formula	case	method	remark	result
a-In–Ga–Zn–O with cation ratio In:Ga:Zn = 1:4:1	Zn atom (neighbours O at 1.88, 1.97, 1.98 and 2.10 Å; nearest metal Ga at 2.86 Å), non-defective cell, melt-quench realization 3	r²SCAN	not checked against measurements; a learned potential made the glass	initial-state Zn 1s binding-energy shift (relative to its element's mean in the defect-free film) -0.06 eV
TS geometry for migration of atomic fluorine into the NiSi(111) surface terminated by both Ni and Si	axes b < a < c, the most weakly bound atom of an adsorbed layer of 5.2 F atoms/nm² (4 per cell), with the others left on the surface, between its most stable site up to 2.15 Å deep and that 2.15 to 4.3 Å deep	rev-vdW-DF2	-	largest displacement of a host atom (in the cell, from all its F atoms together) 0.74 Å; strain energy of the host lattice (in the cell, from all its F atoms together) 2.06 eV
2H-MoSe2 (space group P63/mmc) with C replacing 2.08% of the Se atoms (6.7×10²⁰ cm⁻³)	non-SOC calculation, bulk layered phase, ordered array of charge-neutral dopants, undoped lattice constants from r2SCAN+rVV10	TASK on r2SCAN+rVV10 geometries	not checked against measurements	shift on doping of the lowest level into which the valence band edge splits -0.142 eV; spectral weight of the lowest level into which the valence band edge splits 80 %; shift on doping of the second-lowest level into which the valence band edge splits 0.696 eV; spectral weight of the second-lowest level into which the valence band edge splits 15 %
SnS-type single-layer SnGeSSe (top sublayer Ge + S, bottom sublayer Sn + Se)	in a form with the cell's two metals shifted opposite ways, on the polar form's lattice	r2SCAN+rVV10	not checked against measurements	energy relative to the polar form 147.63 meV per 4-atom cell